DFT results

At the r2SCAN+SOC level, the (11-20) surface of HgGeS (P3m1) (7.1 Å film) (remark: doubtful: it includes the strain energy of another functional's geometry) shows a surface energy γ of 0.20 J/m².

At the r2SCAN+D3(BJ) level, trigonal Cd3HgS2Te2(11-20) surface (P3m1) (6.5 Å thick) (remark: doubtful: it includes the strain energy of another functional's geometry) shows a surface energy γ of 0.34 J/m².

At the PBEsol level, the (10-10) surface of Hf2Ni4ZnAl (P-3m1) (10.5 Å film) shows a surface energy γ of 2.64 J/m².

According to LDA (VWN), cubic barium fluoride(110) surface (10.9 Å thick) (remark: doubtful: it includes the strain energy of another functional's geometry) has a surface energy γ of 0.54 J/m². As measured, BaF2 (Fm-3m) has a surface energy of 0.28 J/m² (experimental).

According to mBEEF, monoclinic CuSn2GaO4(100) surface (C2/m) (11.3 Å thick) (remark: doubtful: it includes the strain energy of another functional's geometry) has a surface energy γ of 0.15 J/m².

At the PBEsol level, the (110) surface of RuFeRhGa (F-43m) (8.4 Å film) shows a surface energy γ of 2.34 J/m².

According to MEAM (force field), hexagonal Mn5Ni(10-10) surface (P-62m) (3.7 Å thick) has a surface energy γ of 1.56 J/m².

At the r2SCAN level, the (10-10) surface of PbSnS2 (P-3m1) (8.3 Å film) (remark: doubtful: the cells may differ in a second way, such as a distortion that only some of them made, so their differences needn't come from the stated change) shows a surface energy γ of 0.32 J/m².

According to HSEsol, tetragonal Hg5S2Te3(100) surface (I-4m2) (8.9 Å thick) (remark: doubtful: it includes the strain energy of another functional's geometry) has a surface energy γ of 0.17 J/m².

According to r2SCAN+SOC, the (010) surface of TaSn2 (Fddd) (9.8 Å film) (remark: doubtful: it includes the strain energy of another functional's geometry) has a surface energy γ of 1.27 J/m².

At the HSEsol level, orthorhombic Sc2MnRh3(010) surface (Cmmm) (13.1 Å thick) (remark: doubtful: it includes the strain energy of another functional's geometry) shows a surface energy γ of 2.14 J/m².

According to HISS, the (100) surface of Ni3Ge (I4/mmm) (7.2 Å film) (remark: doubtful: it includes the strain energy of another functional's geometry) has a surface energy γ of 2.05 J/m².